According to PBEsol, chalcopyrite ZnSiP2 (under uniaxial strain of -0.8% in the [100] direction) has a mean atomic volume of 18.7 Å3/atom. According to GAM, YAlGe [P-6m2] (remark: doubtful: it relaxed to a cell whose proportions differ from the given one's by over 8%) has a calculated Eg of 0.00 eV. At the HSE06 level, ZrCoNiSi2 [I-4m2] shows a formation energy from the elements of -0.85 eV atom⁻¹. According to PBEsol, orthorhombic ordered Zr0.5Ti0.5Si [#38] has an electron-phonon resistivity at 300 K of 14.3 μΩ cm. At the optB86b-vdW level, cubic Mn3Pt [#221] shows a mean atomic volume of 11.8 Å3/atom. According to PET-MAD-S 1.6 (machine-learned potential), trigonal KLiCdTe2 [#156] has an arithmetic mean of the Voigt and Reuss shear moduli of 12.32 GPa, a Hill Young's modulus EH of 31.59 GPa, a stiffness matrix element C11 of 44.99 GPa, a stiffness matrix element C12 of 16.93 GPa, a stiffness matrix element C13 of 13.99 GPa and a stiffness matrix element C33 of 38.57 GPa. According to r²SCAN, tetragonal MgSc2Au [#123] has a mean atomic volume of 20.9 Å3/atom. At the PBEsol level, tetragonal ZrTaSi [#129] shows a stiffness matrix element C11 of 207.7 GPa, a stiffness matrix element C12 of 210.3 GPa, a stiffness matrix element C13 of 82.07 GPa, a stiffness matrix element C33 of 352.6 GPa, a stiffness matrix element C44 of 93.01 GPa and an orientationally averaged unscreened plasma frequency of 4.197 eV.